{"compound": "Sc5GeTe5(101)", "space_group": "No. 12", "method": "r²SCAN+rVV10", "electron work function [eV]": 4.01}
{"compound": "Ca4CdS5", "space_group": "R3m", "method": "Boltzmann equation in the hybrid HSE06", "relative coherence contribution to the lattice thermal conductivity at 300 K (BTE, HSE06) [%]": 2.96, "anisotropy factor κ_lat(max)/κ_lat(min) at T = 300 K from the BTE with the HSE06 hybrid functional": 2.78, "smallest eigenvalue of κ_lat (HSE06, phonon BTE, T = 300 K) [W/m-K]": 2.81, "average phonon broadening relative to mode frequency at 300 K from the BTE with the HSE06 hybrid functional [%]": 1.66, "average lattice thermal conductivity at 300 K from the Boltzmann transport equation (HSE06) [W/m-K]": 6.16, "average lattice thermal conductivity at 300 K for a grain size of 20 nm (HSE06) [W/m-K]": 3.1}
{"compound": "Cu4RbSe3", "space_group": "No. 123", "method": "r²SCAN+rVV10", "polarization contrast in reflectance at 633 nm [points]": 0, "a* minus b* in the CIE L*a*b* colour space": -2.5}
{"compound": "Zr2Pd3Cd", "space_group": "P4mm", "method": "DFT (r2SCAN)", "formation energy from the elements [eV/atom]": -0.66}